Sc8FeGa2 (C2/m, no. 12) by r2SCAN -> nearest neighbours (Sc–Fe) 2.49 Å, nearest neighbours (Sc–Ga) 2.82 Å
La7Cu3 (P63mc, no. 186) by r2SCAN -> nearest neighbours (La–Cu) 2.99 Å
HfPd5Sb (P4/mmm, no. 123) by r2SCAN -> nearest neighbours (Pd–Sb) 2.70 Å, nearest neighbours (Hf–Pd) 2.80 Å, nearest neighbours (Pd–Pd) 2.80 Å
La6InBi2Te3 (C2/m) by r2SCAN+rVV10 -> nearest neighbours (La–In) 3.21 Å, nearest neighbours (La–Bi) 3.25 Å, nearest neighbours (La–Te) 3.28 Å
ScCo3Al2 (P-3m1, no. 164) by r2SCAN -> nearest neighbours (Co–Al) 2.43 Å, nearest neighbours (Sc–Co) 2.54 Å
VFeB4 (P6/mmm, no. 191) by r2SCAN -> nearest neighbours (B–B) 1.72 Å, nearest neighbours (Fe–B) 2.27 Å, nearest neighbours (V–B) 2.29 Å
ordered YIn0.75Al0.25 (P4/mmm, no. 123) by r2SCAN -> nearest neighbours (Y–Al) 3.15 Å, nearest neighbours (Y–In) 3.24 Å
C13H18N4O3S (P-1, no. 2) by r2SCAN+rVV10 -> nearest neighbours (H–N) 1.02 Å, nearest neighbours (C–H) 1.08 Å, nearest neighbours (C–O) 1.22 Å, nearest neighbours (C–N) 1.33 Å, nearest neighbours (C–C) 1.38 Å, nearest neighbours (C–S) 1.69 Å
Y2Sc3Sn2 (C2/m, no. 12) by r2SCAN -> nearest neighbours (Sc–Sn) 2.93 Å, nearest neighbours (Y–Sn) 3.15 Å
Ag2HF3 (P-1, no. 2) by r2SCAN -> nearest neighbours (H–F) 1.07 Å, nearest neighbours (Ag–F) 2.18 Å
Ti2Fe3Sn2 (R3m, no. 160) by r2SCAN -> nearest neighbours (Fe–Sn) 2.58 Å, nearest neighbours (Ti–Fe) 2.60 Å
Tm5S7 (C2/m, no. 12) by r2SCAN -> nearest neighbours (Tm–S) 2.63 Å
Y6PtBi2 (P-62m, no. 189) by r2SCAN+rVV10 -> nearest neighbours (Y–Pt) 2.89 Å, nearest neighbours (Y–Bi) 3.26 Å
Sr5P3H (P63/mcm, no. 193) by r2SCAN+rVV10 -> nearest neighbours (Sr–H) 2.80 Å, nearest neighbours (Sr–P) 3.00 Å
CaY3 (P4/mmm, no. 123) by r2SCAN -> nearest neighbours (Y–Y) 3.56 Å, nearest neighbours (Ca–Ca) 3.69 Å
ScHCl2 (P63/mmc) by r2SCAN+rVV10 -> nearest neighbours (Sc–H) 2.00 Å, nearest neighbours (Sc–Cl) 2.62 Å
hR24-WB3 by r2SCAN -> nearest neighbours (B–B) 1.71 Å, nearest neighbours (W–B) 2.33 Å
MnRhPdSn (I-4m2, no. 119) by r2SCAN -> nearest neighbours (Mn–Pd) 2.74 Å, nearest neighbours (Mn–Rh) 2.74 Å, nearest neighbours (Rh–Sn) 2.74 Å
Cu2(OH)3Cl (C2/m, no. 12) by r2SCAN+U -> nearest neighbours (O–H) 0.97 Å, nearest neighbours (Cu–O) 1.95 Å, nearest neighbours (H–Cl) 2.10 Å
Ca2Co (Pnma, no. 62) by r2SCAN+rVV10 -> nearest neighbours (Co–Co) 2.24 Å, nearest neighbours (Ca–Co) 2.89 Å
HfTa2Pd9 (I4/mmm, no. 139) by r2SCAN -> nearest neighbours (Ta–Pd) 2.76 Å, nearest neighbours (Hf–Pd) 2.77 Å, nearest neighbours (Pd–Pd) 2.77 Å
Ru2Sb2O7 (Fd-3m, no. 227) by r2SCAN -> nearest neighbours (Ru–O) 1.98 Å, nearest neighbours (Sb–O) 2.18 Å
Sc2NbCo5Si2 (P4/mbm, no. 127) by r2SCAN -> nearest neighbours (Co–Si) 2.25 Å, nearest neighbours (Nb–Co) 2.58 Å, nearest neighbours (Sc–Si) 2.67 Å
La2Mg2Sn3 (C2/m, no. 12) by r2SCAN -> nearest neighbours (Sn–Sn) 2.83 Å, nearest neighbours (Mg–Sn) 2.85 Å, nearest neighbours (La–Sn) 3.24 Å